Calculated properties

Y2Ir4GaGe3 [No. 115], neutral gallium antisite on the iridium site (Ga_Ir) (site 2 of 3), pure-element reservoirs, 30-atom supercell | r2SCAN+SOC (remark: doubtful: it includes the strain energy of another functional's geometry) | formation energy 1.49 eV
HgZnSe2 [No. 122], (110) slab, film thickness 6.3 Å | GGA-PBEsol | electron affinity χ 4.28 eV
Hf2TiSSe5 [No. 156], neutral sulfur vacancy (V_S), pure-element reservoirs, 36-atom supercell | rVV10 | formation energy 4.32 eV
SrAl2As2 [No. 194], (11-20) slab, film thickness 8.0 Å | PBEsol+D3(BJ) | calculated band gap 0.26 eV
TiCuAgF8 [No. 156] | GGA-PBEsol (remark: doubtful) | heat of formation -2.13 eV atom⁻¹
NaAuS2O8 [No. 14] | HSEsol (remark: doubtful) | calculated widest band gap in the vicinity of the Fermi level 3.418 eV
ScTi3In3 [P63/m], (10-11) surface, 7.8 Å film | HSE | WF 3.89 eV
MgGa2HfO6 [R3] | r2SCAN-L | calculated band gap 3.86 eV